Calculated properties

At the r²SCAN level, SrCa5Se6 (C2/m, no. 12) shows an E_f of -2.32 eV atom⁻¹.
According to PBEsol, SrMgZnSb2 (Cmc2_1, no. 36) has an E_f of -0.59 eV atom⁻¹.
At the r2SCAN+D3(BJ) level, Hf2ZrSe3Te3 (P3m1, no. 156) shows an E_f of -1.28 eV atom⁻¹.
According to r²SCAN, Mg2NCl (P-6m2) (remark: doubtful: it includes the strain energy of another functional's geometry) has an E_f of -0.57 eV atom⁻¹.
According to SevenNet-0 (machine-learned potential), Sr2Cu2BiSb (P-4m2, no. 115) has an E_f of -0.50 eV atom⁻¹.
At the SevenNet-l3i5 (machine-learned potential) level, MgZn5Se4Te2 (P31m, no. 157) shows an E_f of -0.70 eV atom⁻¹.
At the PET-MAD-S 1.6 (machine-learned potential) level, In2AlP2As (Cm, no. 8) shows an E_f of -0.47 eV atom⁻¹.
At the LDA level, In2Al6N5As3 (P3m1, no. 156) (remark: doubtful: it includes the strain energy of another functional's geometry) shows an E_f of -0.81 eV atom⁻¹.
At the HSE06 level, SrCa3Ir2Ag2N2 (Pmna, no. 53) (remark: doubtful: it includes the strain energy of another functional's geometry) shows an E_f of -0.52 eV atom⁻¹.
According to AM05, TiCr2Ag9 (P4/mmm, no. 123) (remark: doubtful: it includes the strain energy of another functional's geometry) has an E_f of 0.29 eV atom⁻¹.
At the PET-OMat-S (machine-learned potential) level, UAu2 (Cmmm, no. 65) shows an E_f of -0.32 eV atom⁻¹.
At the PET-OMat-S (machine-learned potential) level, CrCu4 (P-1, no. 2) (remark: not the ground state) shows an E_f of 0.17 eV atom⁻¹.
At the AM05 level, Hf2MnIn (P4/mmm, no. 123) shows an E_f of -0.21 eV atom⁻¹.
According to PBEsol, SbAlAs2 (P3m1, no. 156) has an E_f of 0.00 eV atom⁻¹.
At the r²SCAN level, Hf4NiGa (P4/mcc, no. 124) shows an E_f of -0.38 eV atom⁻¹.
According to MACE-MPA-0 (machine-learned potential), InAlSb2 (Cm, no. 8) has an E_f of 0.04 eV atom⁻¹.